{"compound": "intermetallic Ti2Pt15Sn3", "space_group": "R-3m", "method": "anisotropic Eliashberg theory in r²SCAN", "T_c (anisotropic Eliashberg, r2SCAN) [K]": 0.0}